Computed values

* CrAl2 in I41/amd, (001) surface, 17.3 Å film: HSE06 hybrid DFT work function 4.55 eV
* Bi2 Ca6 Pd1 (10-10) surface in P-62m, #189, 21.7 Å thin film: DFT-LDA work function 3.04 eV
* Ag2 Te3 (010) surface in Immm, #71, 8.7 Å thin film: r²SCAN+D3(BJ) work function 3.83 eV
* As2 La1 Zn2 (11-20) surface in P-3m1, #164, 8.5 Å thin film: DFT (PBEsol) work function 3.42 eV